| Crystal | System | Theory | Remark | Result |
|---|---|---|---|---|
| breakup of surface-bound CH₃C(C)CHC(C)CH₃ into adsorbed CH₃C(C)CH and CH₃CC fragments on the (0001) face of ruthenium already carrying 2.0 CN per square nanometer | supercell area of 1.02 nm² | RPBE//rev-vdW-DF2 | not checked against measurements | ΔE_rxn (species adsorbed separately) 0.41 eV |
| densified amorphous SiO2 | one HF molecule, at one cell's lowest site, centred 2.82 Å from the nearest atom of the undisturbed glass, closest contact H to O 1.80 Å | rev-vdW-DF2 on r2SCAN+rVV10 geometries | not checked against measurements; the glass is a bond-switching model | ΔE_sol (free gas → dissolved state, negative if exothermic) -0.45 eV |
| InGaZnO₄ with an amorphous structure | Ga atom (bonded to 4 O at 1.81 to 1.87 Å) (the lower in coupling of 2 such), non-defective cell, melt-quench realization 5 | r2SCAN with semicore states | such values missed their lab check; a learned potential made the glass | NQCC C_Q for Ga-71 16.4 MHz |
| gaseous Ni(EtCp)2 | - | r2SCAN-D4//ωB97X-D3(BJ) | the singlet is spin-contaminated, so the true gap may be twice this | singlet–triplet gap (ES − ET) 33.1 kJ/mol |
| amorphous-phase Al₂SiO₅ | one triplet O2 molecule | r2SCAN+rVV10 | not checked against measurements; a learned potential made the glass; the search can miss sites where the gas takes an electron or reacts; in some cells counted from a lower form of the glass | diffusion energy barrier ΔE_diff (top of the easiest pathway through the glass, with the lowest-energy site as zero), median value for 5 cells 2.09 eV; E_top − E_site for diffusion, ZPE included (highest point of the easiest path through the glass above the lowest-energy site, 5-cell median) 2.13 eV |
| amorphous Ga-Zn oxide (Ga:Zn = 5:1) | O atom (bonded to 2 Ga and 1 Zn at 1.81 to 2.02 Å), defect-free, quenched sample 2 | r²SCAN | such values missed their lab check; a learned potential made the glass | C_Q (e²qQ/h) of ¹⁷O 6.18 MHz; EFG asymmetry parameter η 0.26 |
| clean (10-10) surface of AlN | F atom (bonded to Al of the surface; F-surface Al 1.66 Å) of reacted NF3 (split into N (on N) and 3 × F (on Al)), adsorbed at a surface density of 1.08 × 10¹⁴ per cm² | HSE06 ΔSCF on r2SCAN+rVV10 geometries | not checked against measurements; other products may be lower | ΔEB(F 1s) relative to N-bonded F in NF₃ gas -6.60 eV |
| perovskite-phase SrTiO₃ with Sr and O vacancies (1 and 1, respectively, per 4 formula units) | most stable configuration found, fully relaxed cell, P1 symmetry | r2SCAN+rVV10 | not checked against measurements | Ti effective coordination number 4.7; largest titanium shift from the ideal position 0.28 angstrom; largest oxygen shift from the ideal position 0.58 angstrom |